DFT results

## Mg2Pt5Au (Pbam, no. 55)
DFT (r2SCAN) results
imaginary part of the dielectric constant due to interband transitions at 0.5 eV: 90
imaginary part of the dielectric constant due to interband transitions at 0.75 eV: 44
imaginary part of the dielectric constant due to interband transitions at 1 eV: 30
imaginary part of the dielectric constant due to interband transitions at 1.25 eV: 27
imaginary part of the dielectric constant due to interband transitions at 1.5 eV: 26
imaginary part of the dielectric constant due to interband transitions at 2 eV: 31